According to r2SCAN, a (110)-oriented monoclinic Ba3LaPt2O9 surface in C2/c (terminated by BaO (out of BaPtO), with Ba (out of BaPt), O, 2 O, Pt (out of BaPt), Pt (out of BaPtO) and 2 O beneath) has a Ba surface-atom displacement along the outward normal, referenced to the slab center of -0.28 Å and an O surface-atom displacement along the outward normal, referenced to the slab center of -0.04 Å.
According to r2SCAN, a (100)-oriented cubic GeV4S8 surface in F-43m (terminated by 2 S, with 2 S and 2 V beneath) has a S surface-atom displacement along the outward normal, referenced to the slab center of 0.01 Å.
According to r2SCAN, a (001)-oriented monoclinic MgPdSi surface in P2_1/c (Pd-terminated, with Mg beneath) has a Pd surface-atom displacement along the outward normal, referenced to the slab center of -0.16 Å.
According to r2SCAN+rVV10, a (110)-oriented monoclinic IrF5 surface in C2/c (F-terminated, with F and F beneath) has a F surface-atom displacement along the outward normal, referenced to the slab center of 0.02 Å.
At the r2SCAN level, a (10-10)-oriented hexagonal LiMg4Ru2H13 surface in P6_3/mmc (terminated by half a layer of Mg4H6, with 4 H beneath) shows a Mg surface-atom displacement along the outward normal, referenced to the slab center of -0.32 Å.
According to r2SCAN, the (110) surface of Al2GeO5 in Pnnm (ending in 2 O over half a plane of Al2Ge2O2 and O) has an O surface-atom displacement along the outward normal, referenced to the slab center of -0.12 Å.
At the r2SCAN+rVV10 level, a (10-12)-oriented trigonal Sn3Te2Se surface in P-3m1 (Sn3Te2Se-terminated, with Sn3Te2Se beneath) shows a Sn surface-atom displacement along the outward normal, referenced to the slab center of -0.13 Å, a Te surface-atom displacement along the outward normal, referenced to the slab center of -0.01 Å and a Se surface-atom displacement along the outward normal, referenced to the slab center of -0.17 Å.
At the r2SCAN+U level, a (001)-oriented monoclinic FeSn(PO4)2 surface in P2_1/m (O-terminated, with P beneath) shows an O surface-atom displacement along the outward normal, referenced to the slab center of 0.01 Å.
According to r2SCAN, the (021) surface of Ca2AuN in Cmcm (ending in CaAu over N) has a Ca surface-atom displacement along the outward normal, referenced to the slab center of -0.11 Å and an Au surface-atom displacement along the outward normal, referenced to the slab center of 0.00 Å.
According to r2SCAN, a (10-10)-oriented trigonal NiPtIrO6 surface in P-31c (terminated by PtO2 (out of PtIrO4), with IrO2 (out of PtIrO4) and Ni2O4 beneath) has a Pt surface-atom displacement along the outward normal, referenced to the slab center of -0.41 Å.
At the r2SCAN level, a (101)-oriented tetragonal Cu2BeGeSe4 surface in I-42m (terminated by half a layer of Be, with Se beneath) shows a Be surface-atom displacement along the outward normal, referenced to the slab center of -2.07 Å.
According to r2SCAN, a (11-20)-oriented rhombohedral CaCN2 surface in R-3m (CaCN2-terminated, with CaCN2 beneath) has a Ca surface-atom displacement along the outward normal, referenced to the slab center of -0.18 Å, a N surface-atom displacement along the outward normal, referenced to the slab center of -0.08 Å and a C surface-atom displacement along the outward normal, referenced to the slab center of -0.08 Å.